compound & space group & system & method & remark & result \\
\hline
NiPdReSe$_{6}$ & P312, No. 149 & - & HSE06 hybrid DFT & - & calculated VBM–CBM gap 0.0 eV \\
AgCaAsO4 & I-4 & - & r2SCAN meta-GGA & - & average electron effective mass 0.46 m_e \\
ordered Cd$_{0.75}$Zn$_{0.25}$S & R3m, No. 160 & - & HSE06 hybrid DFT & - & calculated E$_{g}$ (direct) 2.317 eV \\
LiNa$_{2}$S$_{4}$Ta & P$\bar{4}$2m, No. 111 & uniaxially strained by +1% along [100] & DFT (PBEsol) & - & min. optical phonon freq. at Γ (imag. as negative) 43.06 cm^-1 \\
SnGeSSe & R3m & - & r2SCAN meta-GGA & - & E$_{f}$ -0.3 eV/atom \\
NaAuPbTe2 & P2/c & - & r2SCAN meta-GGA & - & average high-frequency dielectric constant 9.552; mean long-wavelength refractive index 3.091 \\
AlCSiY$_{2}$ & P4/mmm, No. 123 & cell parameters taken from Y$_{2}$GaAlC & WC & - & DOS within ~0.2 eV of E$_{F}$ 0.506 states/eV per atom \\
β-indium monoselenide & - & uniaxially strained by +1% along [11$\bar{2}$0] & rVV10 & - & strain-induced change in total energy 0.458 meV/atom; tension-positive uniaxial stress 0.466 GPa \\
Mg$_{2}$S$_{4}$TeZn$_{3}$ & R3m, No. 160 & - & HSE06 hybrid DFT & - & E$_{f}$ -1.0 eV/atom \\
antimony selenoiodide & P6$_{3}$mc, No. 186 & - & PET-OMat-S+D3(BJ) (machine-learned potential) & - & polycrystalline shear modulus in the Voigt-Reuss-Hill approximation 12.18 GPa; aggregate Young's modulus Y (VRH) 31.15 GPa; elastic stiffness constant C$_{11}$ 50.28 GPa; elastic stiffness constant C$_{12}$ 21.35 GPa; elastic stiffness constant C$_{13}$ 12.07 GPa; elastic stiffness constant C$_{33}$ 29.78 GPa \\
NaSrAs & F-43m & - & optB88-vdW & doubtful & hole effective mass (harmonic mean over directions) 1.212 m_e \\
Cu$_{4}$Pd & I4/m, No. 87 & uniaxial [001] strain of +2.25%, laterally clamped & OFR2 & - & DOS within ~0.2 eV of E$_{F}$ 0.327 states/eV per atom; strain-induced change in total energy 4.379 meV/atom; tension-positive uniaxial stress 4.720 GPa \\
YNi2Si2 & I4/mmm & - & HSE06 hybrid DFT & - & min. optical phonon freq. at Γ (imag. as negative) 136.1 cm^-1 \\
Pt$_{4}$Si & I4/m, No. 87 & - & TM & - & volume per atom 15 A^3/atom \\
Ag$_{3}$CaSi$_{2}$ & Cmmm, No. 65 & - & HSE06 hybrid DFT & without LO-TO splitting & highest Γ-point phonon frequency 284 cm^-1 \\
Rb2PdCl4 & P4/mmm & - & optB88-vdW & - & average electron effective mass 1.04 m_e \\
Ni$_{2}$YZn$_{4}$ & I4/mmm, No. 139 & - & AM05 & - & volume per atom 14 A^3/atom \\
BiO$_{2}$SeY & Cmcm, No. 63 & - & DFT (PBEsol) & - & polycrystalline longitudinal sound velocity 4.124 km/s; speed of sound (shear waves, polycrystal) 2.123 km/s; elastic-constant Debye temperature T$_{D}$ 272.2 K \\
Ba2CrSbO6 & Fm-3m & - & TASK & - & highest spin magnetic moment among all atomic sites 2.853 μB \\
Mg3Cu2Pb & P4/mmm & - & r2SCAN meta-GGA & - & DOS within ~0.2 eV of E$_{F}$ 0.296 states/eV per atom \\
InSc$_{2}$Te$_{2}$Y & P4mm, No. 99 & +1.6% (001) biaxial strain, out-of-plane dimension fixed & HISS+SOC & - & DOS within ~0.2 eV of E$_{F}$ 0.526 states/eV per atom; strain-induced change in total energy 4.681 meV/atom; mean in-plane stress σ$_{∥}$ (positive = tensile) 1.760 GPa \\
Ga$_{2}$InP$_{3}$ & C222, No. 21 & - & r2SCAN meta-GGA & - & min. optical phonon freq. at Γ (imag. as negative) 77.87 cm^-1; κ$_{l}$,avg (300 K) 43.91 W/(m K); average κ$_{L}$ at 300 K (isotopically pure) 45.31 W/(m K) \\
NbRu2Ni & P4/mmm & - & HSE03 & - & min. optical phonon freq. at Γ (imag. as negative) 165.4 cm^-1 \\
Co$_{3}$Pt & Pm$\bar{3}$m, No. 221 & - & optB86b-vdW & - & volume per atom 12 A^3/atom \\